First-principles data

Compound, Space group, System, Functional, Remark, Result
La2Ag2O5, C2/m, "(100) surface, 18.4 Å film", hybrid DFT (HSE06), -, electronic DOS in a window of about ±0.2 eV centered on the Fermi energy 0.204 states/eV per atom
Mg4PdAl, No. 97, "(100) surface plane, 16.8 Å thick film", MS-B86bl, -, electronic DOS in a window of about ±0.2 eV centered on the Fermi energy 0.438 states/eV per atom
ScMnPt2, No. 139, -, TM, -, electronic DOS in a window of about ±0.2 eV centered on the Fermi energy 0.438 states/eV per atom; mean magnitude of the group velocity on the Fermi surface 4.929 10⁵ m/s; spin polarization near the Fermi level -37.12 %; maximum atom-resolved spin moment 3.900 Bohr magnetons
LaPtBN, P4/nmm, -, r2SCAN+SOC, doubtful: it includes the strain energy of another functional's geometry, enthalpy of formation -1.24 eV atom⁻¹